DFT results

## amorphous In-Ga-Zn oxide (In:Ga:Zn = 1:3:6), Ga atom (bonded to 4 O; 3.36 Å from the defect) at interstitial H (charge -1; as H on metal; nearest metals Zn at 1.6 Å, Zn at 1.8 Å, Zn at 2.6 Å, Ga at 2.9 Å and Ga at 3.4 Å)
LAK on r2SCAN geometries results
remark: such values missed their lab check; a learned potential made the glass; usually not the lowest form at this charge; includes a lasting rearrangement of the glass
⁷¹Ga quadrupolar coupling constant C_Q: -10.6 MHz

## a-Ga-Zn-O (cation ratio Ga:Zn = 5:1), Ga atom (bonded to 4 O at 1.82 to 1.88 Å), defect-free quenched configuration #7
LAK on r2SCAN geometries results
remark: such values missed their lab check; a learned potential made the glass
⁷¹Ga quadrupolar coupling constant C_Q: 14.7 MHz

## amorphous In-Ga oxide (In:Ga = 1:2), Ga atom (bonded to 4 O; 3.22 Å from the defect) at an O vacancy holding two H (charge 0; as two H on metals; the missing O was bonded to 3 Ga; nearest metals Ga at 1.9 Å, Ga at 2.3 Å, Ga at 2.4 Å, Ga at 2.9 Å and Ga at 3.0 Å)
r²SCAN results
remark: such values missed their lab check; a learned potential made the glass; the sign means little, as η is near 1
⁷¹Ga quadrupolar coupling constant C_Q: -13.8 MHz
electric-field-gradient (EFG) asymmetry η: 0.91

## Ga2O3 in the amorphous state, Ga atom (bonded to 4 O; 4.00 Å from the defect) at interstitial H (charge +1; as a hydroxyl; nearest metals Ga at 2.4 Å, Ga at 2.5 Å, Ga at 3.0 Å, Ga at 3.1 Å and Ga at 3.2 Å)
HSE06 on r2SCAN geometries results
remark: such values missed their lab check; a learned potential made the glass
⁷¹Ga quadrupolar coupling constant C_Q: 18.1 MHz